[r2SCAN meta-GGA] Cu₂PtRuO₅ in P1, triclinic: maximum local magnetic moment = 1.08 μ_B, magnetization = 0.03 T, absolute DOS spin polarization at EF = 25 %
[r2SCAN+U] VO₂ in Pmn2₁, orthorhombic (remark: the magnetic order is undecided): maximum local magnetic moment = 0.82 μ_B, magnetization = 0.39 T
[r2SCAN+rVV10] Cu(SO₂)₄(AsF₆)₂ in P2₁/c, monoclinic (remark: the magnetic order is undecided): maximum local magnetic moment = 0.71 μ_B, magnetization = 0.03 T, E(lowest non-FM order) − E(FM) = 0.0 meV per magnetic atom
[r2SCAN meta-GGA] Nb₃Mn₃C in I4₁md, tetragonal: maximum local magnetic moment = 3.36 μ_B, magnetization = 0.26 T, absolute DOS spin polarization at EF = 11 %, E(lowest non-FM order) − E(FM) = -135 meV per magnetic atom
[r2SCAN+rVV10] HfTaMoSe₆ in Pm, monoclinic: maximum local magnetic moment = 0.53 μ_B, magnetization = 0.00 T, absolute DOS spin polarization at EF = 0.00 %, E(lowest non-FM order) − E(FM) = -29 meV per magnetic atom
[r2SCAN meta-GGA] MnFeSn in Cmcm, orthorhombic: maximum local magnetic moment = 3.69 μ_B, magnetization = 0.00 T, absolute DOS spin polarization at EF = 0.00 %, E(lowest non-FM order) − E(FM) = -8.1 meV per magnetic atom
[r2SCAN meta-GGA] HfMoCo₅Zn₂Sn in C2/m, monoclinic: maximum local magnetic moment = 1.33 μ_B, magnetization = 0.00 T, absolute DOS spin polarization at EF = 0.00 %, E(lowest non-FM order) − E(FM) = -31.6 meV per magnetic atom
[r2SCAN+U] Ni₂InGaO₅ in P2₁/m, monoclinic: maximum local magnetic moment = 1.67 μ_B, magnetization = 0.00 T, E(lowest non-FM order) − E(FM) = -90 meV per magnetic atom
[r2SCAN meta-GGA] LaCo₂Cu₃ in Cmmm, orthorhombic: maximum local magnetic moment = 1.61 μ_B, magnetization = 0.00 T, absolute DOS spin polarization at EF = 0.00 %, E(lowest non-FM order) − E(FM) = -43.4 meV per magnetic atom
[r2SCAN meta-GGA] ZrGe7 in Pmma (remark: the magnetic order is undecided): maximum local magnetic moment = 0.20 μ_B, magnetization = 0.00 T, absolute DOS spin polarization at EF = 0.00 %, E(lowest non-FM order) − E(FM) = 0.0 meV per magnetic atom
[r2SCAN+U+rVV10] BiFe₃O₆ in Pna2₁, orthorhombic: maximum local magnetic moment = 3.92 μ_B, magnetization = 0.00 T, E(lowest non-FM order) − E(FM) = -193 meV per magnetic atom
[r2SCAN+rVV10] MnRh3Sb4 in Pmna: maximum local magnetic moment = 3.81 μ_B, magnetization = 0.00 T, absolute DOS spin polarization at EF = 0.00 %, E(lowest non-FM order) − E(FM) = -26 meV per magnetic atom
[r2SCAN meta-GGA] KLaSi in P2₁/m, monoclinic (remark: the magnetic order is undecided): maximum local magnetic moment = 0.16 μ_B, magnetization = 0.01 T, absolute DOS spin polarization at EF = 1 %, E(lowest non-FM order) − E(FM) = 1 meV per magnetic atom
[r2SCAN+U] NaGa₂Cr₂O₄ in P3̄m1, trigonal: maximum local magnetic moment = 2.42 μ_B, magnetization = 0.00 T, absolute DOS spin polarization at EF = 0.00 %, E(lowest non-FM order) − E(FM) = -24 meV per magnetic atom
[r2SCAN+U+rVV10] YVI₅ in P3̄, trigonal (remark: the magnetic order is undecided): maximum local magnetic moment = 2.74 μ_B, magnetization = 0.13 T, E(lowest non-FM order) − E(FM) = 0.0 meV per magnetic atom
[r2SCAN meta-GGA] Cs₂Cm₂O₅ in P2/m, monoclinic (remark: the magnetic order is undecided): maximum local magnetic moment = 6.15 μ_B, magnetization = 0.88 T, absolute DOS spin polarization at EF = 95 %, E(lowest non-FM order) − E(FM) = 0.0 meV per magnetic atom
[r2SCAN meta-GGA] CrRuAl₃ in P4/nmm, tetragonal: maximum local magnetic moment = 2.54 μ_B, magnetization = 0.00 T, absolute DOS spin polarization at EF = 0.00 %
[r2SCAN+U+rVV10] CsLiMg3Co8Si16O40F8 in C2/m (remark: the magnetic order is undecided): maximum local magnetic moment = 2.63 μ_B, magnetization = 0.29 T, E(lowest non-FM order) − E(FM) = 0.0 meV per magnetic atom
[r2SCAN meta-GGA] MgVCrCuZnSn in C2/m, monoclinic: maximum local magnetic moment = 3.42 μ_B, magnetization = 0.00 T, absolute DOS spin polarization at EF = 0.00 %
[r2SCAN+rVV10] CrHfTe in P4/nmm, tetragonal: maximum local magnetic moment = 3.46 μ_B, magnetization = 0.00 T, absolute DOS spin polarization at EF = 0.00 %, E(lowest non-FM order) − E(FM) = -404 meV per magnetic atom
[r2SCAN meta-GGA] Zr₂Mn₃Bi in P6₃/mmc, hexagonal: maximum local magnetic moment = 3.55 μ_B, magnetization = 0.00 T, absolute DOS spin polarization at EF = 0.00 %, E(lowest non-FM order) − E(FM) = -31 meV per magnetic atom
[r2SCAN meta-GGA] YZn₂MoO₆ in I4₁/acd, tetragonal (remark: the magnetic order is undecided): maximum local magnetic moment = 0.49 μ_B, magnetization = 0.00 T, E(lowest non-FM order) − E(FM) = 0.0 meV per magnetic atom
[r2SCAN meta-GGA] Nb2MoO6 in P63/mcm: maximum local magnetic moment = 1.39 μ_B, magnetization = 0.45 T, absolute DOS spin polarization at EF = 96 %, E(lowest non-FM order) − E(FM) = 26 meV per magnetic atom
[r2SCAN+rVV10] pyrochlore Bi₂Tc₂O₇: maximum local magnetic moment = 1.56 μ_B, magnetization = 0.00 T, E(lowest non-FM order) − E(FM) = -142 meV per magnetic atom